Calculated properties

## In$_{4}$GaP$_{3}$As$_{2}$ (Imm2, no. 44)
PET-OMat-S (machine-learned potential) results
ΔH$_{f}$: -0.25 eV atom⁻¹

## γ-GaSe (R3m), +0.8% uniaxial strain along [1-100]
DFT-LDA results
energy difference ΔE with respect to the unstrained lattice: 0.416 meV per atom
uniaxial tensile stress (negative in compression): 0.687 GPa